First-principles data

We ran PET-OMAD-S (machine-learned potential) on TiS (space group P-6m2) (+2.4% biaxial strain in the (11-20) plane) and found that its strain energy is 16.07 meV atom⁻¹ and its mean in-plane stress σ_∥ (positive = tensile) is 7.322 GPa.